DFT results

## AcRh₃Ga₂ in P6/mmm, #191
r2SCAN+rVV10 results
ρ: 10.50 g/cm³
energy relative to competing phases: -109 meV atom⁻¹
crystal binding energy relative to isolated atoms: 5.42 eV atom⁻¹
DOS at E_F: 0.52 per eV per atom

## K₃Au₃Sb₂ in R3̄m, #166
r2SCAN+rVV10 results
ρ: 6.71 g/cm³
crystal binding energy relative to isolated atoms: 2.98 eV atom⁻¹

## Si9Sb in I-4m2
r2SCAN+rVV10 results
spectral width of the hyperbolic region: 0.00 eV
chroma C*: 14
CIELAB L*: 67
CIELAB a*: -4
CIE b*: -14
minimum plasma frequency over polarization directions: 2.25 eV

## YAlTe₃ in R3m, #160
optB86b-vdW results
net magnetization: 0.0 Bohr magnetons per atom